Computed values

We ran HSE06 ΔSCF on r²SCAN+rVV10 geometries on a surface Hf atom (bonded to 6 O, and to N of the adsorbate; 1.5 Å below the adsorbate-free surface's top heavy atom; one of 2 alike) beside the adsorbed product of the step O-H* + W(NtBu)2(NMe2)2 → O-W(NtBu)2(NMe2)* + HNMe2 on hydroxylated (-111) face of monoclinic-phase HfO2 bearing 2.3 terminal and 2.3 bridging OH groups per square nanometer (coverage = 0.76/nm2) (remark: its lab check passed, but had no case like this; its calibration, in a metal, may not carry over; the product may have lower forms; less sure for a transition metal in a compound) and found that its E_B(Hf 4f7/2) (adsorbate-free surface E_vac = 0, calibrated to one experimental line) is 21.33 eV.